PBE run on hexagonal Mg₃La₃TlGa₂ (P-6, #174) finished: highest Γ-point phonon frequency of the simulation cell = 230.2 cm^-1, ΔH_mix relative to MgLaTl (P-62m) and MgLaGa (P-62m) = 9.613 meV atom⁻¹
MACE-MPA-0 (machine-learned potential) run on rhombohedral Al₃GaO₆ (R-3, #148) finished: highest Γ-point phonon frequency of the simulation cell = 708.0 cm^-1, ΔH_mix relative to Al₂O₃ (R-3) and Ga₂O₃ (R-3) = 7.589 meV atom⁻¹
PET-OMat-S (machine-learned potential) run on gamma-nickel orthosilicate finished: highest Γ-point phonon frequency of the simulation cell = 806.0 cm^-1
MACE-MPA-0 (machine-learned potential) run on tetragonal HfZrSi₂O₈ (I-4m2, #119) finished: highest Γ-point phonon frequency of the simulation cell = 959.5 cm^-1, ΔH_mix relative to ZrSiO₄ (I41/amd) and HfSiO₄ (I41/amd) = 0.472 meV atom⁻¹